amorphous-phase InGaZnO4, In atom (neighbours O at 2.09, 2.11, 2.14, 2.20, 2.23 and 2.37 Å; nearest metal In at 3.02 Å; 4.89 Å from the defect) at an O vacancy (charge +1; the missing O was bonded to 1 Ga and 2 Zn; nearest metals Zn at 1.8 Å, Zn at 2.6 Å, Ga at 3.5 Å, Zn at 3.6 Å and Zn at 3.6 Å); HSE06 on r2SCAN geometries (remark: a learned potential made the glass; it may ionize in a larger cell; this form is never the stable one in HSE06); net s spin on the atom (in its PAW sphere): 0.001 electrons; net p spin on the atom (in its PAW sphere): 0.001 electrons; net d spin on the atom (in its PAW sphere): 0.000 electrons